First-principles data

[r2SCAN with semicore states] amorphous In2O3, In atom (bonded to 5 O at 2.09 to 2.17 Å) (the higher in coupling of 2 such), no defects, quench #3 (remark: such values missed their lab check, which had only other elements; a learned potential made the glass): ¹¹⁵In quadrupolar coupling constant C_Q = 139 MHz
[LAK on r2SCAN geometries] indium zinc oxide (amorphous, 1 In per 1 Zn), In atom (bonded to 5 O; to 6 O without the defect; 2.46 Å from the defect) at an O vacancy (charge +2; the missing O was bonded to 4 In; nearest metals In at 2.3 Å, In at 2.3 Å, In at 2.3 Å, In at 2.5 Å and In at 3.3 Å) (remark: such values missed their lab check, which had only other elements; a learned potential made the glass; the structure isn't a minimum in HSE06; includes a lasting rearrangement of the glass): ¹¹⁵In quadrupolar coupling constant C_Q = -213 MHz